DFT results

Mo2CoAs3 (Pnma, no. 62) | r2SCAN+rVV10 | mean atomic volume: 15.3 Å^3/atom
SrMn3O4 (C2/m, no. 12) | r2SCAN+U | magnetization M: 0.00 Bohr magnetons per atom